{"compound": "(101) face of alpha-cristobalite SiO2 carrying 4.9 hydroxyls per square nanometre as single silanols", "system": "N atom (in C7H19HfN2O; bonded to 2 C and Hf; one of 2 alike) of the adsorbed product of the step O-Hf(NEtMe)3* + MeOH → O-Hf(NEtMe)2(OMe)* + HNEtMe (earlier: Hf(NEtMe)4 binds at O-H and loses NEtMe as HNEtMe), coverage 0.61 per nm²", "method": "PBEsol ΔSCF on r2SCAN+rVV10 geometries", "remark": "not checked against measurements; the product may have lower forms", "N 1s core-level shift relative to N bonded to 2 C and one Hf in gas-phase Hf(NEtMe)4 [eV]": -0.15}
{"compound": "beta-trisilicon tetranitride", "system": "Ir_i center, charge -1, atom: N with 3 Si at 1.73 to 1.82 Å and 1 Ir at 2.15 Å, 2.2 Å from the defect", "method": "PBEsol ΔSCF on r2SCAN geometries", "remark": "such values missed their lab check", "N 1s XPS chemical shift vs. the equivalent site in the defect-free crystal [eV]": -0.23, "ΔEB(N 1s) relative to the perfect-crystal N site average [eV]": -0.13}